Computed values

Within scalar-relativistic Hartree-Fock, a single gas-phase pair of neutral La and Pt atoms (head-on impact, CM-frame energies, lowest electronic state obtained) (remark: not checked against measurements; lacks spin-orbit coupling, which matters here) is found to have an internuclear separation at closest approach for E = 1 eV of 1.963 Å, an internuclear separation at closest approach for E = 3 eV of 1.875 Å, an internuclear separation at closest approach for E = 10 eV of 1.710 Å, an internuclear separation at closest approach for E = 30 eV of 1.510 Å and an internuclear separation at closest approach for E = 100 eV of 1.259 Å.
a single gas-phase pair of neutral Ge and Nb atoms (head-on impact, CM-frame energies, lowest electronic state obtained) was studied in scalar-relativistic PBE0 (remark: not checked against measurements), where its internuclear separation at closest approach for E = 1 eV equals 1.844 Å, its internuclear separation at closest approach for E = 3 eV equals 1.758 Å, its internuclear separation at closest approach for E = 10 eV equals 1.589 Å, its internuclear separation at closest approach for E = 30 eV equals 1.365 Å, its internuclear separation at closest approach for E = 100 eV equals 1.094 Å and its internuclear separation at closest approach for E = 300 eV equals 0.844 Å.
Within scalar-relativistic Hartree-Fock, a single gas-phase pair of neutral Rh and Bi atoms (head-on impact, CM-frame energies, lowest electronic state obtained) (remark: not checked against measurements; lacks spin-orbit coupling, which matters here) is found to have an internuclear separation at closest approach for E = 1 eV of 2.301 Å, an internuclear separation at closest approach for E = 3 eV of 2.109 Å, an internuclear separation at closest approach for E = 10 eV of 1.836 Å, an internuclear separation at closest approach for E = 30 eV of 1.577 Å and an internuclear separation at closest approach for E = 100 eV of 1.283 Å.
Within scalar-relativistic LDA, an isolated pair of neutral F and Cs atoms (lowest electronic state found, head-on collision, by centre-of-mass energy) (remark: not checked against measurements) is found to have an internuclear separation at closest approach for E = 1 eV of 1.540 Å, an internuclear separation at closest approach for E = 3 eV of 1.483 Å, an internuclear separation at closest approach for E = 10 eV of 1.349 Å, an internuclear separation at closest approach for E = 30 eV of 1.168 Å, an internuclear separation at closest approach for E = 100 eV of 0.944 Å and an internuclear separation at closest approach for E = 300 eV of 0.724 Å.
Within scalar-relativistic Hartree-Fock, a single gas-phase pair of neutral Ru and Tl atoms (head-on impact, CM-frame energies, lowest electronic state obtained) (remark: not checked against measurements; lacks spin-orbit coupling, which matters here) is found to have an internuclear separation at closest approach for E = 1 eV of 2.354 Å, an internuclear separation at closest approach for E = 3 eV of 2.139 Å, an internuclear separation at closest approach for E = 10 eV of 1.850 Å, an internuclear separation at closest approach for E = 30 eV of 1.576 Å and an internuclear separation at closest approach for E = 100 eV of 1.260 Å.
an isolated pair of neutral Bi atoms (lowest electronic state found, head-on collision, by centre-of-mass energy) was studied in scalar-relativistic ωB97M-V (remark: not checked against measurements; lacks spin-orbit coupling, which matters here), where its internuclear separation at closest approach for E = 1 eV equals 2.145 Å, its internuclear separation at closest approach for E = 3 eV equals 2.057 Å, its internuclear separation at closest approach for E = 10 eV equals 1.876 Å, its internuclear separation at closest approach for E = 30 eV equals 1.644 Å and its internuclear separation at closest approach for E = 100 eV equals 1.357 Å.
an isolated pair of neutral Tc and Cs atoms (lowest electronic state found, head-on collision, by centre-of-mass energy) was studied in scalar-relativistic LDA (remark: not checked against measurements), where its internuclear separation at closest approach for E = 1 eV equals 2.009 Å, its internuclear separation at closest approach for E = 3 eV equals 1.905 Å, its internuclear separation at closest approach for E = 10 eV equals 1.726 Å, its internuclear separation at closest approach for E = 30 eV equals 1.507 Å, its internuclear separation at closest approach for E = 100 eV equals 1.230 Å and its internuclear separation at closest approach for E = 300 eV equals 0.973 Å.
Within scalar-relativistic LDA, a single gas-phase pair of neutral Br and Ba atoms (head-on impact, CM-frame energies, lowest electronic state obtained) (remark: not checked against measurements) is found to have an internuclear separation at closest approach for E = 1000 eV of 0.689 Å and an internuclear separation at closest approach for E = 3000 eV of 0.4843 Å.
a single gas-phase pair of neutral Ca and Ru atoms (head-on impact, CM-frame energies, lowest electronic state obtained) was studied in scalar-relativistic r2SCAN (remark: not checked against measurements), where its internuclear separation at closest approach for E = 1000 eV equals 0.577 Å and its internuclear separation at closest approach for E = 3000 eV equals 0.3953 Å.
Within scalar-relativistic CCSD(T), a single gas-phase pair of neutral Mn and Ta atoms (head-on impact, CM-frame energies, lowest electronic state obtained) (remark: not checked against measurements) is found to have an internuclear separation at closest approach for E = 300 eV of 0.834 Å, an internuclear separation at closest approach for E = 1000 eV of 0.631 Å and an internuclear separation at closest approach for E = 3000 eV of 0.4562 Å.
Within scalar-relativistic PBE0, a single gas-phase pair of neutral In and Pt atoms (head-on impact, CM-frame energies, lowest electronic state obtained) (remark: not checked against measurements) is found to have an internuclear separation at closest approach for E = 1000 eV of 0.753 Å and an internuclear separation at closest approach for E = 3000 eV of 0.555 Å.
Within scalar-relativistic Hartree-Fock, a single gas-phase pair of neutral Ni and Ge atoms (head-on impact, CM-frame energies, lowest electronic state obtained) (remark: not checked against measurements) is found to have an internuclear separation at closest approach for E = 1 eV of 1.999 Å, an internuclear separation at closest approach for E = 3 eV of 1.814 Å, an internuclear separation at closest approach for E = 10 eV of 1.513 Å, an internuclear separation at closest approach for E = 30 eV of 1.259 Å, an internuclear separation at closest approach for E = 100 eV of 0.999 Å and an internuclear separation at closest approach for E = 300 eV of 0.781 Å.
a single gas-phase pair of neutral Be and Ti atoms (head-on impact, CM-frame energies, lowest electronic state obtained) was studied in scalar-relativistic Hartree-Fock (remark: not checked against measurements), where its internuclear separation at closest approach for E = 1 eV equals 2.129 Å, its internuclear separation at closest approach for E = 3 eV equals 1.716 Å, its internuclear separation at closest approach for E = 10 eV equals 1.256 Å, its internuclear separation at closest approach for E = 30 eV equals 0.939 Å, its internuclear separation at closest approach for E = 100 eV equals 0.686 Å and its internuclear separation at closest approach for E = 300 eV equals 0.4622 Å.
a single gas-phase pair of neutral N and Ca atoms (head-on impact, CM-frame energies, lowest electronic state obtained) was studied in scalar-relativistic PBE0 (remark: not checked against measurements), where its internuclear separation at closest approach for E = 3000 eV equals 0.2058 Å.
Within scalar-relativistic PBE0, a single gas-phase pair of neutral Be and Sn atoms (head-on impact, CM-frame energies, lowest electronic state obtained) (remark: not checked against measurements) is found to have an internuclear separation at closest approach for E = 1000 eV of 0.3685 Å and an internuclear separation at closest approach for E = 3000 eV of 0.2299 Å.
a single gas-phase pair of neutral B and N atoms (head-on impact, CM-frame energies, lowest electronic state obtained) was studied in scalar-relativistic r2SCAN (remark: not checked against measurements), where its internuclear separation at closest approach for E = 1000 eV equals 0.1888 Å and its internuclear separation at closest approach for E = 3000 eV equals 0.0970 Å.
Within scalar-relativistic Hartree-Fock, a single gas-phase pair of neutral Al and Mo atoms (head-on impact, CM-frame energies, lowest electronic state obtained) (remark: not checked against measurements) is found to have an internuclear separation at closest approach for E = 1 eV of 2.224 Å, an internuclear separation at closest approach for E = 3 eV of 1.963 Å, an internuclear separation at closest approach for E = 10 eV of 1.617 Å, an internuclear separation at closest approach for E = 30 eV of 1.313 Å, an internuclear separation at closest approach for E = 100 eV of 1.018 Å and an internuclear separation at closest approach for E = 300 eV of 0.748 Å.
Within scalar-relativistic ωB97M-V, a single gas-phase pair of neutral Ar and Pd atoms (head-on impact, CM-frame energies, lowest electronic state obtained) (remark: not checked against measurements) is found to have an internuclear separation at closest approach for E = 1 eV of 2.015 Å, an internuclear separation at closest approach for E = 3 eV of 1.813 Å, an internuclear separation at closest approach for E = 10 eV of 1.563 Å, an internuclear separation at closest approach for E = 30 eV of 1.312 Å, an internuclear separation at closest approach for E = 100 eV of 1.030 Å and an internuclear separation at closest approach for E = 300 eV of 0.804 Å.
Within scalar-relativistic Hartree-Fock, a single gas-phase pair of neutral O and La atoms (head-on impact, CM-frame energies, lowest electronic state obtained) (remark: not checked against measurements) is found to have an internuclear separation at closest approach for E = 1 eV of 1.414 Å, an internuclear separation at closest approach for E = 3 eV of 1.371 Å, an internuclear separation at closest approach for E = 10 eV of 1.269 Å, an internuclear separation at closest approach for E = 30 eV of 1.122 Å, an internuclear separation at closest approach for E = 100 eV of 0.921 Å and an internuclear separation at closest approach for E = 300 eV of 0.705 Å.
Within scalar-relativistic r2SCAN, an isolated pair of neutral B and Ge atoms (lowest electronic state found, head-on collision, by centre-of-mass energy) (remark: not checked against measurements) is found to have an internuclear separation at closest approach for E = 1000 eV of 0.3387 Å and an internuclear separation at closest approach for E = 3000 eV of 0.2055 Å.
an isolated pair of neutral Kr and I atoms (lowest electronic state found, head-on collision, by centre-of-mass energy) was studied in scalar-relativistic ωB97M-V (remark: not checked against measurements), where its internuclear separation at closest approach for E = 1000 eV equals 0.693 Å and its internuclear separation at closest approach for E = 3000 eV equals 0.4855 Å.
a single gas-phase pair of neutral B and Ba atoms (head-on impact, CM-frame energies, lowest electronic state obtained) was studied in scalar-relativistic PBE0 (remark: not checked against measurements), where its internuclear separation at closest approach for E = 1000 eV equals 0.4156 Å and its internuclear separation at closest approach for E = 3000 eV equals 0.2606 Å.
Within scalar-relativistic CCSD(T), a single gas-phase pair of neutral S and Sn atoms (head-on impact, CM-frame energies, lowest electronic state obtained) (remark: not checked against measurements) is found to have an internuclear separation at closest approach for E = 1 eV of 1.713 Å, an internuclear separation at closest approach for E = 3 eV of 1.660 Å, an internuclear separation at closest approach for E = 10 eV of 1.533 Å, an internuclear separation at closest approach for E = 30 eV of 1.335 Å, an internuclear separation at closest approach for E = 100 eV of 1.052 Å and an internuclear separation at closest approach for E = 300 eV of 0.808 Å.
a single gas-phase pair of neutral Cs and Au atoms (head-on impact, CM-frame energies, lowest electronic state obtained) was studied in scalar-relativistic MP2 (remark: not checked against measurements), where its internuclear separation at closest approach for E = 3000 eV equals 0.574 Å.
an isolated pair of neutral Ir and Pb atoms (lowest electronic state found, head-on collision, by centre-of-mass energy) was studied in scalar-relativistic ωB97M-V (remark: not checked against measurements; lacks spin-orbit coupling, which matters here), where its internuclear separation at closest approach for E = 1 eV equals 1.995 Å, its internuclear separation at closest approach for E = 3 eV equals 1.925 Å, its internuclear separation at closest approach for E = 10 eV equals 1.777 Å, its internuclear separation at closest approach for E = 30 eV equals 1.569 Å and its internuclear separation at closest approach for E = 100 eV equals 1.302 Å.
a single gas-phase pair of neutral K and W atoms (head-on impact, CM-frame energies, lowest electronic state obtained) was studied in scalar-relativistic CCSD(T) (remark: not checked against measurements), where its internuclear separation at closest approach for E = 300 eV equals 0.841 Å and its internuclear separation at closest approach for E = 1000 eV equals 0.606 Å.
a single gas-phase pair of neutral Cr and Cs atoms (head-on impact, CM-frame energies, lowest electronic state obtained) was studied in scalar-relativistic Hartree-Fock (remark: not checked against measurements), where its internuclear separation at closest approach for E = 1000 eV equals 0.620 Å and its internuclear separation at closest approach for E = 3000 eV equals 0.442 Å.
a single gas-phase pair of neutral H and Sb atoms (head-on impact, CM-frame energies, lowest electronic state obtained) was studied in scalar-relativistic r2SCAN (remark: not checked against measurements), where its internuclear separation at closest approach for E = 1000 eV equals 0.204 Å and its internuclear separation at closest approach for E = 3000 eV equals 0.109 Å.
Within scalar-relativistic Hartree-Fock, a single gas-phase pair of neutral F and Pt atoms (head-on impact, CM-frame energies, lowest electronic state obtained) (remark: not checked against measurements) is found to have an internuclear separation at closest approach for E = 1000 eV of 0.507 Å and an internuclear separation at closest approach for E = 3000 eV of 0.3453 Å.
Within scalar-relativistic MP2, a single gas-phase pair of neutral P and Te atoms (head-on impact, CM-frame energies, lowest electronic state obtained) (remark: not checked against measurements) is found to have an internuclear separation at closest approach for E = 1000 eV of 0.571 Å.
Within scalar-relativistic LDA, a single gas-phase pair of neutral Pd and Hg atoms (head-on impact, CM-frame energies, lowest electronic state obtained) (remark: not checked against measurements) is found to have an internuclear separation at closest approach for E = 1 eV of 2.033 Å, an internuclear separation at closest approach for E = 3 eV of 1.926 Å, an internuclear separation at closest approach for E = 10 eV of 1.741 Å, an internuclear separation at closest approach for E = 30 eV of 1.521 Å, an internuclear separation at closest approach for E = 100 eV of 1.249 Å and an internuclear separation at closest approach for E = 300 eV of 0.995 Å.
an isolated pair of neutral O and Ag atoms (lowest electronic state found, head-on collision, by centre-of-mass energy) was studied in scalar-relativistic CCSD(T) (remark: not checked against measurements), where its internuclear separation at closest approach for E = 1 eV equals 1.546 Å, its internuclear separation at closest approach for E = 3 eV equals 1.460 Å, its internuclear separation at closest approach for E = 10 eV equals 1.298 Å, its internuclear separation at closest approach for E = 30 eV equals 1.103 Å, its internuclear separation at closest approach for E = 100 eV equals 0.862 Å and its internuclear separation at closest approach for E = 300 eV equals 0.655 Å.